DFT results

Compound; System; Method; Remark; C_Q(¹⁷O) [MHz]
amorphous InGaZnO4; "O atom (bonded to 2 In and 1 Ga; 3.86 Å from the defect) at an O vacancy (charge +2; the missing O was bonded to 1 In, 1 Ga and 2 Zn; nearest metals Zn at 2.2 Å, Zn at 2.4 Å, In at 2.4 Å, Ga at 3.0 Å and In at 3.6 Å)"; LAK on r2SCAN geometries; "such values missed their lab check; a learned potential made the glass; includes a lasting rearrangement of the glass"; 4.56